With HSE, we obtain for Pd8Al (space group I4/mmm) (at 6 GPa) a DOS within ~0.2 eV of EF of 0.686 states/eV per atom.
Calculations on MnPdP (space group P-62m) (spins up-up-down) with HSE yield a DOS within ~0.2 eV of EF of 0.365 states/eV per atom, a spin polarization near the Fermi level of 10.43 % and a highest spin moment of any atom of 3.942 μ_B.
Calculations on Ta2Au3 (space group I4/mmm) with AM05 yield a DOS within ~0.2 eV of EF of 0.590 states/eV per atom.
With r²SCAN, we obtain for ScPd8 (space group I4/mmm) a DOS within ~0.2 eV of EF of 0.999 states/eV per atom.
Calculations on cubic Mn3Ga (space group Fm-3m) with GGA-PBEsol yield a DOS within ~0.2 eV of EF of 1.099 states/eV per atom, a mean carrier speed at the Fermi energy of 1.501 10⁵ m/s and a highest spin moment of any atom of 2.512 μ_B. As measured, Mn3Ga (D0_22, I4/mmm) has an ordered moment of 3.29 μB (for Mn, 2b site, total magnitude, tilted 21 deg from c-axis, neutron diffraction).
With DFT-LDA, we obtain for Ta4Cu (space group I4/m) a DOS within ~0.2 eV of EF of 1.023 states/eV per atom.
With rVV10, we obtain for In3BN2Sb2 (space group Pm) a DOS within ~0.2 eV of EF of 0.200 states/eV per atom.
Calculations on Ta3WO6 (space group R3) with GGA-PBEsol yield a DOS within ~0.2 eV of EF of 0.551 states/eV per atom.
With vdW-DF-cx, we obtain for BaPd3Ge (space group Imma) a DOS within ~0.2 eV of EF of 0.445 states/eV per atom.
Calculations on Co2NiSn (space group P4/mmm) with PBEsol+SOC yield a DOS within ~0.2 eV of EF of 1.521 states/eV per atom, a highest spin moment of any atom of 1.193 μ_B and a maximum on-site orbital magnetic moment (absolute value) of 0.088 μ_B.
With r²SCAN, we obtain for Li2CaZrAs4 (space group P4mm) (-0.75% biaxial strain in the (110) plane) a DOS within ~0.2 eV of EF of 0.313 states/eV per atom, an E_strain of 1.084 meV atom⁻¹ and an average in-plane normal stress (+ tensile, − compressive) of -0.968 GPa.
With GGA-PBEsol, we obtain for RuCo2NiGe4 (space group Pm) a DOS within ~0.2 eV of EF of 0.468 states/eV per atom, a spin polarization near the Fermi level of -25.69 % and a highest spin moment of any atom of 0.526 μ_B.
With GGA-PBEsol, we obtain for NbW2Al5 (space group P4/mmm) a DOS within ~0.2 eV of EF of 0.717 states/eV per atom.
Calculations on CoNi4 (space group R-3m) with GGA-PBEsol yield a DOS within ~0.2 eV of EF of 1.346 states/eV per atom, a spin polarization near the Fermi level of -75.49 % and a highest spin moment of any atom of 1.661 μ_B.
With rSCAN, we obtain for rock-salt HgSe (space group Fm-3m) (at 4.5 GPa) a DOS within ~0.2 eV of EF of 0.451 states/eV per atom and a mean carrier speed at the Fermi energy of 6.391 10⁵ m/s.
With r²SCAN, we obtain for FeIr3 (space group Pm-3m) (remark: not the ground state; doubtful) a DOS within ~0.2 eV of EF of 1.076 states/eV per atom, a mean carrier speed at the Fermi energy of 5.349 10⁵ m/s, a G_VRH of 243.5 GPa, a Young's modulus (Voigt–Reuss–Hill average) of 596.0 GPa, a C11 of 609.1 GPa and a C12 of 234.9 GPa.